Simulation summary

Calculations on SiHCl3* → SiHCl2* + Cl* on the Ni-terminated (100) surface of δ-Ni2Si (b < a < c setting) with 2.9 CH2CHCH2/nm² preadsorbed (1.05 nm² surface supercell) with r2SCAN+rVV10//rev-vdW-DF2 (remark: the same calculation in rev-vdW-DF2 missed its lab check on clean surfaces' barriers; the layer rearranges into a higher form than its reference, and a lower one may exist; a pose with a barely broken bond is lower; an adsorbed state may be short-lived; the barrier may be too high, as the path starts above the reactants' lowest state) yield an energy barrier for the surface reaction from the adsorbed initial state of 0.35 eV. Calculations on dissociation of adsorbed H2 into 2 adsorbed H atoms on Ir(211) at a H precoverage of 9.1 nm⁻² (1.09 nm² surface supercell) with RPBE//rev-vdW-DF2 (remark: a stray imaginary mode, so a lower structure may lie near; the saddle is mainly another motion than the bond's breaking) yield an energy barrier for the surface reaction from the adsorbed initial state of 0.24 eV, an E_TS − E(separately adsorbed products) of 0.83 eV and a transition-state energy relative to the gas-phase reactant of 0.26 eV. With RPBE//rev-vdW-DF2, we obtain for dissociation of adsorbed CH3CH2CH3 into CH3CH2CH2* and H* on Al-terminated ZrAl3(110) (D0₂₃ structure) (remark: the reactant is unbound in this method, so this means little) an energy barrier for the surface reaction from the adsorbed initial state of 1.55 eV. Calculations on the reaction Ru(EtCp)(dmpd)* → Ru(EtCp)* + dmpd* on Ru(10-15) precovered with 5.9 O per nm² (1.69 nm² cell, dmpd: 2,4-dimethylpentadienyl) with r2SCAN+rVV10//rev-vdW-DF2 (remark: the same calculation in rev-vdW-DF2 missed its lab check on clean surfaces' barriers; the layer rearranges into a higher form than its reference, and a lower one may exist; the barrier may be far too high, as the path may not begin at the reactant's lowest pose; the search may have missed a lower arrangement of the layer) yield an energy barrier for the surface reaction from the adsorbed initial state of 0.89 eV. Calculations on *CH2OH → *HCHO + *H on NiAl(100) (Al-terminated) with rev-vdW-DF2 (remark: this method missed its lab check) yield an energy barrier for the surface reaction from the adsorbed initial state of 0.45 eV. Calculations on Co(CH2CHCH2)(CO)(ads) → Co(CH2CHCH2)(ads) + CO(ads) on mixed-terminated (Co/Si) CoSi2(110) with optB88-vdW//rev-vdW-DF2 (remark: the same calculation in rev-vdW-DF2 missed its lab check) yield an energy barrier for the surface reaction from the adsorbed initial state of 0.21 eV. With RPBE//rev-vdW-DF2, we obtain for the reaction Al(hfac)(CH3)2* → Al(hfac)(CH3)* + CH3* on Rh(100) (hfac: hexafluoroacetylacetonate) (remark: the reactant is unbound in this method, so this means little) an energy barrier for the surface reaction from the adsorbed initial state of 0.05 eV. Calculations on the dissociation of adsorbed Mo(CH2CHCHCH2)2 into adsorbed Mo(CH2CHCHCH2)(CH2CHCHCH) and H on Mo(110) with r2SCAN+rVV10//rev-vdW-DF2 (remark: the same calculation in rev-vdW-DF2 missed its lab check) yield an energy barrier for the surface reaction from the adsorbed initial state of 0.63 eV. With r2SCAN+rVV10//rev-vdW-DF2, we obtain for the reaction Ni(CH2CHCH2)(Cp)* → Ni(CH2CHCH2)* + (Cp)* on Al-terminated Ni2Al3(10-11) (remark: the same calculation in rev-vdW-DF2 missed its lab check; DFT didn't follow the whole path) an energy barrier for the surface reaction from the adsorbed initial state of 0.67 eV and a transition-state energy relative to the gas-phase reactant of -0.59 eV. Calculations on the elementary step AlH(CH3)2* → AlH(CH3)* + CH3* over the Al termination of RuAl(100) in the presence of preadsorbed fluorine (13.0 atoms/nm²) (1.07 nm² surface supercell) with r2SCAN+rVV10//rev-vdW-DF2 (remark: the same calculation in rev-vdW-DF2 missed its lab check on clean surfaces' barriers; the surface itself rearranges; the barrier may be too high, as the path starts above the reactants' lowest state; the saddle has no imaginary mode on a rigid slab; the layer rearranges into a higher form than its reference, and a lower one may exist; the saddle is mainly another motion than the bond's breaking) yield an energy barrier for the surface reaction from the adsorbed initial state of 1.09 eV. With optB88-vdW//rev-vdW-DF2, we obtain for the transfer of one chlorine atom from SiH3Cl* to the surface, leaving SiH3*, on CoSi(100) (Co/Si-terminated, 3.4 preadsorbed CH2CHCH2/nm²) (1.17 nm² surface supercell) (remark: the same calculation in rev-vdW-DF2 missed its lab check on clean surfaces' barriers; the layer rearranges into a higher form than its reference, and a lower one may exist; it may split as it lands) an energy barrier for the surface reaction from the adsorbed initial state of 0.69 eV. Calculations on the dissociation of adsorbed SiH3CH3 into adsorbed SiH2CH3 and H on the Cl-covered, Si-terminated NiSi2(111) surface (9.5 Cl nm⁻²) (1.15 nm² surface supercell) with rev-vdW-DF2 (remark: this method missed its lab check on clean surfaces' barriers; the surface itself rearranges; the layer rearranges into a higher form than its reference, and a lower one may exist) yield an energy barrier for the surface reaction from the adsorbed initial state of 1.69 eV, an E_TS − E(separately adsorbed products) of 1.05 eV and a transition-state energy relative to the gas-phase reactant of 1.45 eV.